First-principles data

Within r²SCAN+D3(BJ)-ATM, KRb3F8 (Immm, no. 71) (remark: doubtful: the cell and its end members may not have kept one structure) is found to have an E_mix (ref. RbF2 and KF2, both I4/mmm) of 3.596 meV atom⁻¹.